First-principles data

W (space group Im-3m), ordered alloy with Au on 1 of 16 W sites, neutral W15Au cell of symmetry Pm-3m, in tension along [100], other stresses relaxed | r2SCAN | E_strain at tensile strain ε = 1% 1.7 meV atom⁻¹ | E_strain at tensile strain ε = 2.5% 10.3 meV atom⁻¹ | E_strain at tensile strain ε = 5% 38.2 meV atom⁻¹ | E_strain at tensile strain ε = 7.5% 78.7 meV atom⁻¹ | E_strain at tensile strain ε = 10% 126.9 meV atom⁻¹ | E_strain at tensile strain ε = 12.5% 177.1 meV atom⁻¹
CaO (space group Fm-3m), in tension along [110], other stresses relaxed | r2SCAN (remark: past the first instability in r2SCAN) | E_strain at tensile strain ε = 32.5% 483.7 meV atom⁻¹ | E_strain at tensile strain ε = 35% 533.9 meV atom⁻¹ | E_strain at tensile strain ε = 37.5% 583.3 meV atom⁻¹